Calculated properties

crystal  space group  case  theory  remark  result
ZrTi6Ge4  R-3m  (0001) surface, 7.0 Å film  HSE12s  -  theoretical VBM–CBM gap 0.00 eV
Pd6PtCr  P4/mmm  Ag on the Pt site, 1/4 substitution  r2SCAN meta-GGA  -  lattice parameter a 5.521 angstrom; lattice parameter c 3.919 angstrom; average distance from the dopant site to its 12 nearest neighbors 2.794 angstrom; relative variation of the volume per atom 0.372 %
B-tantalum(V) oxide  C2/c  (001) face, 13.4 Å thick  HSE06 hybrid DFT  -  mean NN distance 1.871 angstrom; slab thickness d between the centres of the outermost atoms 14.61 angstrom; shortest interatomic contact 1.727 angstrom
SnCs2BrI3  Immm  (100) face, 14.4 Å thick  HSE06 hybrid DFT  -  electron affinity 3.10 eV
Pt2Cu  P63/mmc  (0001) surface, 19.7 Å film  r2SCAN meta-GGA  -  surface energy per unit area 1.10 J/m^2
In2Sc2S  R-3m  -  PET-MAD-S 1.6 (machine-learned potential)  -  lowest ω_opt(Γ) (< 0 if imaginary) 46.65 cm-1
CuScY  P4/nmm  neutral Cu-on-Sc antisite defect, supercell size: 24 atoms, reference: pure elements  PET-MAD-S 1.6 (machine-learned potential)  -  energy of formation 0.96 eV
CoSb2O3Br2  -  freestanding sheet  rev-vdW-DF2  not the ground state  maximum spin magnetic moment on a single atom 2.495 μ_B